Relaxed structures from a DFT study of Al on Si's site near the interface of SiO2 on Si3N4

They can include metastable forms and reference structures, such as a clean host or a free molecule. Learned potentials proposed many of the starting structures, and made any amorphous part.

A periodic cell (AlH22N162O150Si193, net moment 1 μB), relaxed in HSE06:
528
Lattice="11.3 11.3 0 -11.3 11.3 0 0.0291 0.0511 25.4063" pbc="T T T"
O 8.425 8.87 0.008
O -5.01 10.157 0.132
Si -4.452 8.636 0.235
O 6.291 10.147 0.154
O -2.266 5.881 0.349
N 1.722 6.489 0.33
Si 6.882 8.637 0.266
Si -8.087 9.739 0.306
Si 3.222 9.743 0.316
O -0.811 10.601 0.328
O 10.515 10.598 0.332
N -0.61 7.898 0.42
O -2.293 17.213 0.362
N 1.796 17.777 0.354
N -0.576 19.174 0.446
Si -1.66 2.256 0.7
Si -1.669 13.565 0.702
O 4.997 5.942 0.794
N -7.103 8.377 0.805
O 4.996 17.229 0.789
N 4.172 8.375 0.851
N 1.674 9.287 0.885
N 1.681 20.569 0.884
Si 1.145 2.015 1.045
O -0.219 2.962 0.964
O -0.218 14.258 0.955
N -7.526 11.153 1.089
N 3.78 11.157 1.099
Si 1.152 13.336 1.066
Si -5.185 16.109 1.086
Si 6.128 16.106 1.079
Si 3.487 3.83 1.225
N -2.998 3.099 1.288
Si -5.796 10.925 1.282
Si 5.511 10.922 1.299
N -2.999 14.407 1.299
Si 3.48 15.141 1.333
Si -1.295 6.637 1.393
Si -1.291 17.922 1.414
O 2.544 2.561 1.633
N -5.035 12.349 1.621
N 6.271 12.349 1.629
O 2.556 13.852 1.683
N -6.217 14.83 1.734
N 5.091 14.825 1.728
N -4.672 7.974 1.824
N 6.626 7.982 1.85
N -2.041 12.183 1.834
N 9.268 12.178 1.841
Si -0.685 11.144 1.889
Si 10.628 11.135 1.891
N -0.053 5.562 1.974
Si 1.573 6.179 2.007
N -0.095 16.816 2.009
Si 1.524 17.441 1.975
Si -3.53 12.911 2.08
Si 7.78 12.906 2.08
N 0.68 0.891 2.225
N 0.678 12.19 2.218
N 2.743 4.977 2.288
N 2.716 16.271 2.344
N -4.181 5.293 2.419
Si -6.268 8.427 2.37
Si 5.036 8.436 2.397
N -4.191 16.594 2.432
Si 1.307 9.221 2.587
Si 1.306 20.5 2.579
Si -5.789 13.475 2.718
Si 5.525 13.473 2.728
Si -3.256 3.905 2.792
N -6.096 10.064 2.797
N 5.207 10.077 2.819
Si -3.269 15.205 2.806
Si -3.905 6.93 2.944
N -2.145 7.107 2.884
H -1.027 9.066 2.947
N -0.318 9.784 2.853
Si -7.546 11.028 2.882
Si 3.76 11.04 2.893
N -2.149 18.413 2.902
H -1.026 20.36 2.943
N -0.315 21.078 2.86
Si -3.905 18.23 2.96
N 1.497 7.575 3.093
N 1.477 18.85 3.084
Si -0.293 4.618 3.425
N -4.229 13.858 3.415
N 7.084 13.864 3.413
H 3.659 6.871 3.481
N -8.915 10.19 3.514
N 2.386 10.205 3.517
Si -0.321 15.923 3.46
H 3.621 18.202 3.469
N -6.997 12.572 3.626
N 4.311 12.584 3.637
N 0.903 3.434 3.711
N -1.789 3.866 3.713
N -6.891 7.492 3.684
N 4.406 7.507 3.707
N 0.876 14.729 3.744
N -1.81 15.153 3.741
Si 0.717 1.702 3.823
Si 2.417 4.241 3.8
Si 0.71 13 3.832
Si 2.379 15.545 3.853
H -1.575 1.846 4.072
H -1.567 13.183 4.104
N -0.833 12.583 4.447
N -0.823 1.303 4.461
Si -1.638 6.712 4.521
Si -1.645 18.019 4.535
N -0.125 6 4.607
N -4.47 7.376 4.572
N 6.83 7.384 4.588
N -0.138 17.3 4.647
N 2.429 5.666 4.697
Si 1.359 6.919 4.726
N 2.415 16.972 4.734
Si 1.343 18.222 4.727
N -9.339 12.448 4.905
N 1.962 12.448 4.907
N 3.446 3.527 4.97
N 3.429 14.83 4.999
N -2.852 5.552 5.1
Si -9.406 10.722 5.099
Si 1.896 10.725 5.107
Si -7.772 13.164 5.097
Si 3.526 13.169 5.11
N -2.862 16.857 5.115
Si -6.054 7.206 5.153
Si 5.25 7.211 5.169
H -3.881 13.762 5.199
H 7.422 13.775 5.194
Si -2.25 4.019 5.44
Si -2.27 15.322 5.458
N 0.328 10.413 5.672
N 0.328 21.714 5.674
N -2.027 7.775 5.832
Si -1.016 11.609 5.779
Si 10.289 11.612 5.781
N -2.032 19.077 5.849
Si 3.311 4.985 5.939
Si -3.508 6.844 5.91
Si -3.511 18.149 5.927
N 4.867 5.667 6.018
N -3.235 14.009 5.958
N 8.072 14.019 5.951
Si 3.31 16.293 5.961
N 4.872 16.965 6.013
N 1.867 7.687 6.212
N -8.227 10.142 6.238
N 3.072 10.139 6.242
N 1.86 18.998 6.214
N -2.377 10.678 6.269
N 8.924 10.683 6.27
H -0.416 4.977 6.354
H -5.748 10.67 6.422
H 5.553 10.669 6.42
H -0.456 16.306 6.368
N -6.233 8.273 6.548
N -1.107 4.295 6.638
N 5.068 8.277 6.56
N -7.122 12.836 6.678
N 4.179 12.832 6.684
N -1.127 15.603 6.655
Si -7.942 8.523 6.794
Si 3.36 8.52 6.8
Si -2.003 9.08 6.883
Si -2.003 20.385 6.891
Si -7.021 11.133 6.968
Si 4.282 11.13 6.97
N -0.567 0.848 7.321
N -0.57 12.148 7.317
N 2.283 5.161 7.353
N -4.291 6.551 7.384
Si 0.352 10.637 7.379
N 2.287 16.47 7.373
Si -5.508 16.57 7.43
Si 5.798 16.569 7.423
N -4.298 17.853 7.398
Si 0.355 21.936 7.38
Si -3.829 13.786 7.547
Si 7.476 13.79 7.541
N -5.234 14.842 7.647
N 6.068 14.841 7.642
Si 1.84 6.783 7.739
N -3.602 9.156 7.726
N 7.695 9.162 7.733
Si -3.318 10.891 7.742
Si 7.981 10.895 7.742
Si 1.837 18.093 7.743
Si -4.969 8.131 7.841
Si 6.331 8.134 7.852
N -0.54 9.278 7.943
N -4.502 12.166 7.912
N 6.799 12.171 7.91
N -0.541 20.582 7.95
N -9.666 11.505 8.139
N 1.631 11.506 8.138
Si -6.619 13.844 8.083
Si 4.682 13.846 8.084
Si -1.038 3.791 8.234
Si -1.043 15.092 8.244
N 0.595 3.153 8.268
N 3.172 7.683 8.325
N 0.591 14.455 8.269
N 3.174 18.991 8.323
Si 0.538 1.491 8.411
Si 0.534 12.793 8.409
N -2.366 2.714 8.497
N -2.369 14.012 8.503
Si 1.966 4.061 8.621
Si 1.962 15.363 8.628
N -7.085 10.844 8.694
N 4.216 10.843 8.696
N 4.906 5.538 8.848
N 4.914 16.841 8.842
N 0.591 6.947 8.932
N -8.027 14.386 8.878
N 3.272 14.388 8.878
N 0.59 18.25 8.94
N -2.421 11.157 9.181
N 8.878 11.161 9.181
Si -5.635 11.668 9.23
Si 5.666 11.67 9.23
Si 0.243 8.6 9.292
Si 0.242 19.902 9.298
Si 4.306 7.012 9.441
Si -8.705 10.967 9.43
Si 2.593 10.969 9.428
Si 4.307 18.313 9.434
N -5.673 8.143 9.455
N 5.623 8.144 9.462
N -1.072 4.858 9.575
Si -1.89 12.754 9.575
Si 9.413 12.756 9.573
N -1.073 16.157 9.587
H -6.021 16.278 9.605
H 5.286 16.282 9.6
N -6.203 13.156 9.703
N 5.097 13.157 9.703
N 1.693 9.546 9.857
N 1.692 20.847 9.861
N -0.208 1.264 9.967
N -0.21 12.563 9.966
H -1.919 4.83 10.121
H -1.92 16.131 10.133
N 1.719 4.835 10.151
Si 0.253 5.739 10.194
N 1.713 16.13 10.16
Si 0.252 17.04 10.2
N -4.83 10.645 10.289
N 6.47 10.647 10.29
Si -7.733 13.594 10.411
Si 3.566 13.595 10.41
Si -3.245 11.176 10.671
Si 8.055 11.18 10.671
N -8.89 12.292 10.662
N 2.409 12.293 10.661
Si -5.423 9.135 10.835
Si 5.875 9.137 10.839
N -0.391 8.676 10.883
N -0.392 19.978 10.89
N 3.873 6.488 11.033
H -2.498 7.036 11.034
N -2.857 12.872 10.971
N 8.446 12.875 10.97
N 3.871 17.789 11.026
H -2.493 18.331 11.031
Si 2.933 5.019 11.344
Si 2.932 16.32 11.345
Si 0.654 0.856 11.368
Si 0.651 12.156 11.367
Si 1.177 9.208 11.456
Si 1.177 20.509 11.46
N -7.631 14.771 11.708
N 3.668 14.772 11.706
N -0.127 6.249 11.83
Si -1.323 7.534 11.762
N -0.124 17.551 11.837
Si -1.324 18.832 11.765
O -4.24 8.743 11.913
O 7.057 8.741 11.915
N -6.818 9.164 11.904
N 4.48 9.165 11.908
N -2.589 10.757 12.226
N 8.71 10.758 12.225
Si -7.529 7.633 12.309
Si 3.77 7.632 12.315
N -10.347 10.674 12.268
N 0.951 10.673 12.265
N 2.043 8.012 12.389
N 2.046 19.314 12.393
Si -2.216 12.47 12.483
Si 9.086 12.471 12.482
N -0.509 1.591 12.59
N -0.511 12.891 12.59
O 2.236 5.414 12.77
O 2.241 16.719 12.774
Si 1.158 6.614 12.924
O 5.599 16.034 12.937
Si 1.161 17.917 12.929
Si -3.854 9.935 12.994
Si 7.447 9.934 12.994
N -5.204 11.058 13.022
N 6.095 11.056 13.023
O -5.705 16.029 12.957
N -1.687 8.159 13.315
Si -6.677 10.234 13.304
Si 4.619 10.237 13.304
Si -6.785 14.825 13.261
Si 4.523 14.828 13.252
N -1.699 19.454 13.315
H -1.115 8.97 13.52
O -8.025 11.113 13.503
O 3.271 11.116 13.503
H -1.127 20.266 13.522
O -5.901 13.531 13.59
O 5.407 13.534 13.581
N -6.641 7.051 13.747
O -3.263 12.943 13.656
O 8.039 12.943 13.655
N 4.652 7.051 13.757
Si -9.586 10.745 13.786
Si 1.71 10.744 13.784
Si -5.29 5.96 13.91
O -3.844 6.75 13.883
Si -4.79 12.442 13.945
Si 6.512 12.442 13.942
Si -5.305 17.253 13.937
O -3.854 18.037 13.915
Si 0.113 1.878 14.134
Si 0.114 13.18 14.133
O 1.155 3.099 14.224
O 1.165 14.394 14.212
O 0.843 6.884 14.503
Si -2.888 7.937 14.514
O 0.843 18.19 14.506
Si -2.894 19.233 14.521
O 3.58 3.719 14.616
N -3.727 9.44 14.643
N 7.571 9.437 14.642
O -10.349 11.877 14.608
O 0.941 11.872 14.608
O 3.591 15.019 14.61
O 1.517 9.427 14.667
O 1.519 20.73 14.672
N -6.443 9.544 14.888
N 4.852 9.546 14.887
O -1.062 2.115 15.192
Si -6.777 7.918 15.237
Si 4.518 7.923 15.244
O -1.056 13.433 15.195
O -5.097 5.162 15.318
Si 2.228 3.293 15.437
Si 1.531 8.024 15.449
Si 2.237 14.593 15.426
O -5.139 16.459 15.353
O -4.898 11.828 15.457
O 6.4 11.83 15.455
Si 1.536 19.327 15.453
Si -5.011 10.192 15.625
Si 6.287 10.193 15.617
O 3.049 7.638 15.83
O 3.054 18.933 15.823
O -2.192 7.756 15.958
O -2.183 19.062 15.959
O -5.666 7.397 16.324
O 5.629 7.406 16.335
O -8.895 13.181 16.266
O 2.399 13.18 16.258
O 1.53 4.375 16.476
O 1.547 15.685 16.458
Si -4.969 5.968 16.71
Si -4.978 17.278 16.734
Si -1.069 1.974 16.794
O -0.8 5.8 16.836
Si -1.064 13.291 16.797
O -0.792 17.096 16.829
O 0.816 8.242 16.87
O 0.826 19.546 16.878
Si -2.005 6.792 17.239
O -5.154 9.975 17.238
O 6.147 9.966 17.226
O 8.742 12.838 17.164
O -2.565 12.903 17.173
Si -1.998 18.089 17.233
O 0.079 0.96 17.282
O -3.481 6.102 17.338
O 0.068 12.251 17.274
O -3.473 17.399 17.324
Si 0.199 4.664 17.405
Si -9.617 12.198 17.393
Si 1.675 12.192 17.381
Si 0.224 15.975 17.396
O -0.733 3.364 17.5
O -9.339 10.577 17.502
O 1.958 10.57 17.493
O -0.691 14.666 17.513
O 5.47 16.419 17.737
O -5.818 16.47 17.812
Si 1.208 9.243 18.097
Si 1.212 20.55 18.105
O -6.634 14.108 18.377
O 4.672 14.091 18.382
Si 7.962 13.074 18.548
Si -5.465 10.783 18.616
Si 5.821 10.762 18.605
Si -3.34 13.116 18.562
O 7.268 14.537 18.592
O -4.05 14.57 18.648
O -1.647 7.514 18.659
O -0.216 9.695 18.726
O -4.46 12.009 18.699
O 6.821 11.991 18.702
O 2.253 12.864 18.739
Si 5.797 15.204 18.734
O -1.641 18.801 18.657
O -0.216 20.985 18.741
O -6.915 11.48 18.774
O 4.369 11.459 18.754
O -9.041 12.869 18.752
Si -5.53 15.223 18.782
O 0.552 5.077 18.912
O 0.592 16.394 18.898
Si 3.819 12.937 19.134
Si -7.477 12.957 19.148
O 2.064 8.371 19.193
O 2.09 19.696 19.194
Si -1.325 8.846 19.546
Si -1.335 20.133 19.549
O -2.26 12.815 19.715
O 9.033 12.765 19.707
O 8.54 9.549 19.772
O -2.741 9.575 19.78
O -5.262 9.848 19.931
O 6.012 9.812 19.907
O -5.655 15.879 20.247
O 5.734 15.926 20.169
O 3.835 17.872 20.224
O 3.791 6.541 20.265
Si 0.703 4.94 20.513
Si 2.458 7.454 20.493
Si 0.736 16.27 20.498
Si 2.499 18.774 20.483
O 1.824 3.797 20.713
O -7.373 13.436 20.686
O 3.914 13.4 20.677
O 1.837 15.11 20.726
Si 7.339 9.81 20.843
O 1.27 6.418 20.943
Si -3.932 9.842 20.859
O 1.311 17.738 20.924
O -0.688 8.762 21.051
Si 4.837 16.91 21.082
O -0.718 20.036 21.059
Si 4.771 5.587 21.156
Si -2.337 12.299 21.244
Si 8.916 12.265 21.241
O -0.673 4.487 21.293
O -0.648 15.844 21.287
Si 3.077 3.21 21.545
O -3.631 11.323 21.5
O 7.617 11.293 21.481
Si 3.129 14.539 21.51
O 10.182 11.338 21.619
O -1.058 11.38 21.591
O 2.829 8.462 21.716
O 2.858 19.765 21.723
O -5.501 6.521 21.981
O 5.747 6.496 22.041
O -4.036 8.703 22.007
O 7.224 8.675 21.991
O -2.343 13.711 22.041
O 8.861 13.691 22.013
O 3.993 15.835 21.959
O 3.891 4.54 22.057
Si -0.462 9.982 22.128
Si -0.493 21.248 22.144
Si -1.301 3.481 22.448
O 1.112 10.294 22.373
O 1.085 21.559 22.37
Si -1.263 14.856 22.461
O -8.739 13.654 22.783
O 2.654 13.762 22.819
O -0.121 2.5 22.934
Si -4.487 7.394 22.874
Si 6.785 7.388 22.896
Si -9.134 9.215 22.966
Si 2.176 9.228 22.966
O -0.021 13.989 23
O -3.207 6.478 23.283
O -3.225 17.778 23.277
O -1.193 9.502 23.486
O -1.187 20.748 23.512
Si 1.286 2.812 23.652
O -1.991 4.286 23.682
Si 1.4 14.244 23.683
O -1.974 15.634 23.694
O 1.26 4.435 23.753
O 1.228 8.195 23.791
O 1.448 15.921 23.756
O 1.267 19.45 23.801
O 3.642 6.731 24.042
O 3.668 17.846 24.009
O -8.1 9.838 24.061
O 3.204 9.843 24.072
Si -2.962 5.342 24.427
Al 2.544 5.412 24.359
N -5.195 7.786 24.386
N 6.135 7.798 24.425
Si -2.976 16.665 24.441
Si 2.534 16.806 24.588
H -1.757 13.132 24.736
H 9.551 13.11 24.741
O 1.398 1.766 24.897
O 1.494 13.194 24.914
O -4.377 4.768 25.021
O -4.379 16.067 25.03
O 3.444 4.148 25.088
Si -6.601 7.169 25.131
Si 4.704 7.194 25.149
Si -1.373 9.303 25.071
Si -1.333 20.578 25.106
O 3.35 15.541 25.192
O -2.88 8.899 25.34
Si 1.029 8.064 25.374
Si 1.076 19.295 25.392
